Simulation summary

Within PBEsol on HSE06 geometries, an O vacancy with added 2 H (charge +4; 2.1 Å into the amorphous In2O3 from the interface; nearest its centre are O at 0.9 Å, In at 1.8 Å and O at 1.9 Å) in a stack of amorphous HfO₂/amorphous In₂O₃ heterostructure (remark: atoms' shifts narrowly missed their lab check; one small model of the interface; the passivant doesn't stay bonded at the defect) is found to have a defect-induced O 1s BE shift in the initial-state approximation (one atom, 5.7 Å from the defect center) of 0.60 eV.
The reaction Ru(tmm)(CO)3 → Ru(tmm)(CO)2* + CO* (Ru(tmm)(CO)3 = tricarbonyl(trimethylenemethane)ruthenium) at a full inhibitor layer of butyltrihydroxysilane (bound by Si(nBu)(OH)3 → SiC4H11O3* + ½ H2; 5.6 per nm²) on pristine TiN(100) (1.78 nm² periodic slab model) was studied in optB88-vdW//r2SCAN+rVV10 (remark: not checked against measurements; a surface atom is drawn up, over an unknown barrier; from a constrained structure, not a true saddle), where its energy of the transition state with respect to the separated reactants equals 9.60 eV and its TS energy on the inhibited surface relative to that on the uninhibited surface, each at its best site equals 10.17 eV.
Within DD-PBE0, N on O's site in amorphous In-Zn oxide (In:Zn = 2:1) (at an O site originally bonded to In at 2.11 Å, In at 2.14 Å, In at 2.16 Å, Zn at 2.39 Å) (remark: a learned potential made the glass; not checked against measurements, and a related check on crystals missed; a single hole may be bound too weakly; one site in one model) is found to have a donor level (0/+) below E_c of 0.48 eV, an acceptor level (-/0) below E_c of 0.15 eV, a donor level (0/+) above E_v of 2.11 eV and an acceptor level (-/0) above E_v of 2.44 eV.
Within r2SCAN+rVV10//rev-vdW-DF2, the reaction cyclo[CH2CH2CH2CH2CH2]* → cyclo[CH2CH2CH2CH2CH]* + H* on Si-terminated PtSi(011) (axes b < a < c) (remark: the same calculation in rev-vdW-DF2 missed its lab check) is found to have a forward barrier E_a,fwd, referenced to the adsorbed reactant of 1.01 eV and an E_a,app (from the gas-phase reactant) of 0.53 eV.
Within r2SCAN ΔSCF, the nearest metal to an H on metal at an O vacancy holding one H (charge +1) in amorphous Ga-Zn oxide (Ga:Zn = 1:1) (remark: not checked against measurements; a learned potential made the glass; some sites include a lasting rearrangement of the glass) is found to have a 1σ of the Zn 2p CLS (N = 4 sites with Zn as that atom) of 0.13 eV.
the gas-phase reaction Ni(Me-amd)2 + H2O → Ni(OH)(Me-amd) + HMe-amd (Me-amd: N,N'-dimethylacetamidinato) was studied in PBE0-D3(BJ), where its size of the imaginary frequency along the reaction coordinate at the transition state equals 130 cm⁻¹, its internuclear distance of the partially broken O-H bond in the activated complex equals 1.000 Å, its internuclear distance of the partially broken Ni-N bond in the activated complex equals 2.380 Å, its d(N-H) of the forming bond in the transition state equals 1.714 Å and its d(Ni-O) of the forming bond in the transition state equals 2.237 Å.
atomic Si adsorbed on Si-terminated C54-TiSi2(111) precovered with 8.8 Si per nm² (1.36 nm² cell) was studied in rev-vdW-DF2, where its sum of net atomic Bader charges over the adsorbate equals 0.03 e, its ΔΦ_ads equals -0.07 eV and its highest harmonic vibrational frequency of the adsorbate equals 204 cm⁻¹.
the silicon–germanium neutral-atom pair in isolation (lowest state found, E(AB) − E(A) − E(B)) was studied in scalar-relativistic LDA (remark: not checked against measurements), where its pair potential V(r) at r = 0.5 Å equals 882.1 eV, its pair potential V(r) at r = 0.6 Å equals 504.6 eV, its pair potential V(r) at r = 0.7 Å equals 285.9 eV, its pair potential V(r) at r = 0.8 Å equals 167.2 eV, its pair potential V(r) at r = 0.9 Å equals 102.3 eV and its pair potential V(r) at r = 1 Å equals 64.84 eV.
the gas-phase reaction AlH2(EtCp) → AlH2 + EtCp was studied in r2SCAN+rVV10//PBE0-D3(BJ) (remark: not checked against measurements), where its enthalpy of reaction at 298 K equals 320.6 kJ/mol.
Within r2SCAN on HSE06 geometries, a vacant Hf site in monoclinic HfO₂ in P2₁/c (charge -3, spin 1/2, about C1 symmetry, nucleus: Hf with 7 O at 2.05 to 2.25 Å, 4.05 Å from the atom with the most spin) (remark: this charge is never the stable one; the isotropic part lacks core polarization) is found to have an isotropic hyperfine coupling constant of ¹⁷⁷Hf of 11.3 MHz and a ¹⁷⁷Hf dipolar HFC A_dip (A∥ = A_iso + 2A_dip) of 2.74 MHz.
interstitial H in amorphous Ga2O3 (charge -1, with H bonded to Ga at 1.63 Å, Ga at 1.83 Å, and 2.41 Å from the nearest O) was studied in r2SCAN (remark: a learned potential made the glass; this method's wavenumbers just missed their lab check), where its highest harmonic vibrational frequency of H equals 1726 cm⁻¹ and its Q_B(H) equals -0.45 e.
interfacial Zn in the Ru(0001)/bcc-Ta(110) coincidence-lattice supercell (one solute per 0.76 nm² of interface, lattice-matched at 6:5 surface cells with a 19.5° twist, mismatch strain of 0.2% and -1.8% taken up by Ta) was studied in RPBE (remark: the same calculation in r2SCAN missed its lab check; an idealized interface, with no sites tried inside the Ta; the conductor would break within itself first), where its Rice-Wang change in work of separation per solute atom, solute on the Ta fracture surface (negative if embrittling) equals -0.63 eV.